According to HSE, a defect pair of Zn on a lattice site and Sn on a lattice site in Si (silicon) (charge -1, spin 1/2, about C3v symmetry, nucleus: Si with 1 Zn at 2.33 Å and 3 Si at 2.33 to 2.35 Å, 3.83 Å from the atom with the most spin, mean of 3 alike) (remark: the isotropic part lacks core polarization) has a principal ²⁹Si hyperfine value (smallest in size) of -4.52 MHz, a principal ²⁹Si hyperfine value (middle in size) of -4.93 MHz and a principal ²⁹Si hyperfine value (largest in size) of -14.7 MHz.